Simulation summary

r2SCAN predicts that an O atom (bonded to 2 In, 1 Ga and 1 Zn; 3.69 Å from the defect) at interstitial H (charge +1; as a hydroxyl; nearest metals In at 2.6 Å, In at 2.7 Å, Ga at 3.0 Å, Ga at 3.1 Å and Zn at 3.1 Å) in a-InGaZnO4 at a low density of 5.24 g/cm³ (remark: such values missed their lab check; a learned potential made the glass) has a C_Q (e²qQ/h) of ¹⁷O of 1.91 MHz and a quadrupolar asymmetry of 0.60.